{"formula": "C2SF6", "sg": "P-1", "xc": "r2SCAN+rVV10", "magnetic moment per atom [μ_B/atom]": 0.00}
{"formula": "MgRb2SiS4", "sg": "I-42m", "xc": "r2SCAN+rVV10", "formation enthalpy [eV/atom]": -1.37}
{"formula": "CdS", "sg": "Cmmm", "xc": "G0W0 with spin-orbit coupling", "calculated band gap [eV]": 1.12, "experimental value": "CdS (P63mc): band gap 2.4 eV (295 K)"}
{"formula": "ZrTa3N6", "sg": "P21/m", "case": "(10-1) surface", "xc": "r²SCAN", "γ_surf [J/m2]": 1.49}